According to r²SCAN ΔSCF on r²SCAN+rVV10 geometries, an F atom (bonded to Hf of the surface) of intact adsorbed SF4 on hydroxylated m-HfO₂(1̄11) slab with 2.3 singly coordinated and 2.3 bridge-bonded OH groups per nm² of surface (coverage 0.76 per nm²) (remark: not checked against measurements; partly dissociated, with a bond stretched by over 18%; at best metastable, as a reacted form is lower) has a core-level F 1s binding-energy shift (relative to F bonded to S in gaseous SF4, 1.66 Å from its heavy neighbour) of -3.36 eV, an initial-state part of the F 1s shift (relative to F bonded to S in gaseous SF4, 1.66 Å from its heavy neighbour) of -1.40 eV and a final-state (screening) part of the F 1s shift (relative to F bonded to S in gaseous SF4, 1.66 Å from its heavy neighbour) of -1.96 eV.